Simulation summary

A surface Ru atom (bonded to H, 6 Al and 4 Ru, and to C and Pt of the adsorbate; 0.2 Å above the adsorbate-free surface's top heavy atom) beside intact adsorbed Pt(MeCp)Me3 on clean (110) surface of RuAl (coverage 1.00 per nm²) was studied in r2SCAN ΔSCF on r2SCAN+rVV10 geometries (remark: its lab check passed, but had no case like this; partly dissociated, with a bond stretched by over 18%; at best metastable, as a reacted form is lower), where its core-level Ru 3d5/2 binding-energy shift (relative to the substrate's own line) equals 0.46 eV, its initial-state part of the Ru 3d5/2 shift (relative to the substrate's own line) equals 0.55 eV and its final-state (screening) part of the Ru 3d5/2 shift (relative to the substrate's own line) equals -0.09 eV.